First-principles data

crystal, symmetry, method, K0 [GPa]
Al2Hf5N3, No. 166, r2SCAN+rVV10, 184